Calculated properties

We ran r2SCAN on HSE06 geometries on the vacancy-lanthanum pair (v_O–La_Hf) in hafnon (HfSiO₄) (charge 0, spin 1/2, about Cs symmetry, nucleus: O with 1 Si at 1.64 Å and 2 Hf at 2.11 to 2.32 Å, 3.29 Å from the atom with the most spin, mean of 2 alike) (remark: this charge is never the stable one; in a test radical the isotropic part was over 25% off the all-electron value) and found that its ¹⁷O isotropic hyperfine coupling constant is -5.69 MHz and its ¹⁷O dipolar hyperfine coupling T (A∥ = a_iso + 2T) is -2.12 MHz. We ran HSE on the hydrogen-zirconium pair (Hᵢ–Zr_Hf) in monoclinic HfO₂ [P2₁/c, #14] (charge 0, spin 1/2, about C1 symmetry, nucleus: O with 3 Hf at 2.13 to 2.21 Å and 1 Zr at 2.21 Å, 2.21 Å from the atom with the most spin) (remark: this charge is never the stable one) and found that its ¹⁷O isotropic hyperfine coupling constant is -0.95 MHz, its ¹⁷O dipolar hyperfine coupling T (A∥ = a_iso + 2T) is -2.97 MHz, its quadrupolar coupling constant χ of oxygen-17 is -0.89 MHz, its nuclear quadrupole coupling asymmetry η is 0.75, its atomic spin population (Voronoi partitioning) is 0.038 electrons and its p-orbital spin population in the atom's PAW sphere is 0.006 electrons. When Ga on Al's site next to a vacancy of Al in α-Al2O3 [R-3c] (charge -2, spin 1/2, about C1 symmetry, nucleus: O with 3 Al at 1.86 to 2.00 Å, with the most spin) is calculated with DD-PBE0 on HSE06 geometries, the ¹⁷O isotropic hyperfine coupling constant is -59.2 MHz, the ¹⁷O dipolar hyperfine coupling T (A∥ = a_iso + 2T) is -129 MHz, the quadrupolar coupling constant χ of oxygen-17 is -13.8 MHz and the atomic spin population (Voronoi partitioning) is 0.835 electrons. When tungsten replacing hafnium (W_Hf) in ordered Hf₀.₅Zr₀.₅O₂ [Pc, #7] (polar orthorhombic phase, Hf and Zr in alternate (001) planes, charge -2, spin 1, about C1 symmetry, nucleus: O with 1 Hf at 2.03 Å, 2 Zr at 2.08 to 2.81 Å and 1 W at 2.10 Å, 2.1 Å from the atom with the most spin) is calculated with DD-PBE0 on HSE06 geometries (remark: this charge is never the stable one), the ¹⁷O isotropic hyperfine coupling constant is 2.38 MHz, the ¹⁷O dipolar hyperfine coupling T (A∥ = a_iso + 2T) is 2.44 MHz, the quadrupolar coupling constant χ of oxygen-17 is -2.46 MHz and the atomic spin population (Voronoi partitioning) is 0.072 electrons. When tellurium replacing oxygen (Te_O) in baddeleyite (ZrO₂) (charge +1, spin 1/2, on the O site with 3 Zr at a mean 2.09 Å, about C1 symmetry, nucleus: O with 3 Zr at 2.11 to 2.37 Å and 1 Te at 2.40 Å, 2.4 Å from the atom with the most spin) is calculated with r2SCAN on HSE06 geometries (remark: this charge is never the stable one; in a test radical the isotropic part was over 25% off the all-electron value), the ¹⁷O isotropic hyperfine coupling constant is -64.0 MHz and the ¹⁷O dipolar hyperfine coupling T (A∥ = a_iso + 2T) is -25.0 MHz. We ran r2SCAN on HSE06 geometries on bismuth replacing yttrium (Bi_Y) in C-type Y₂O₃ (charge -1, spin 1/2, on the Y site with 6 O at a mean 2.28 Å, about C3 symmetry, nucleus: O with 4 Y at 2.25 to 2.33 Å, 4.44 Å from the atom with the most spin, mean of 3 alike) (remark: this charge is never the stable one; in a test radical the isotropic part was over 25% off the all-electron value) and found that its ¹⁷O isotropic hyperfine coupling constant is -1.00 MHz and its ¹⁷O dipolar hyperfine coupling T (A∥ = a_iso + 2T) is -0.28 MHz. When the phosphorus-hafnium pair (P_Si–Hf_Si) in low quartz (SiO₂) (charge 0, spin 1/2, about C1 symmetry, nucleus: O with 1 Si at 1.63 Å, 1 P at 1.73 Å and 1 Hf at 2.82 Å, 1.73 Å from the atom with the most spin) is calculated with DD-PBE0 on HSE06 geometries (remark: this charge is never the stable one), the ¹⁷O isotropic hyperfine coupling constant is -168 MHz, the ¹⁷O dipolar hyperfine coupling T (A∥ = a_iso + 2T) is -28.1 MHz, the quadrupolar coupling constant χ of oxygen-17 is -6.12 MHz and the atomic spin population (Voronoi partitioning) is 0.174 electrons. We ran HSE on Au on Mg's site in MgO [Fm-3m] (charge +2, spin 1/2, about D4h symmetry, nucleus: O with 5 Mg at 2.08 to 2.13 Å and 1 Au at 2.21 Å, 2.21 Å from the atom with the most spin, mean of 2 alike) and found that its ¹⁷O isotropic hyperfine coupling constant is -76.6 MHz, its ¹⁷O dipolar hyperfine coupling T (A∥ = a_iso + 2T) is -40.2 MHz, its quadrupolar coupling constant χ of oxygen-17 is -5.22 MHz, its nuclear quadrupole coupling asymmetry η is 0.00, its atomic spin population (Voronoi partitioning) is 0.236 electrons and its local s-channel spin population (PAW-sphere projection) is 0.011 electrons.